[r2SCAN meta-GGA] CdZn3S4 [R3m], at 1.5 GPa: static relative permittivity = 8.5
[DFT (PBEsol)] ordered Rb₂S₀.₅Se₀.₅ [P4/mmm], +1% biaxial strain in the (001) plane, other dimensions held: static relative permittivity = 6.4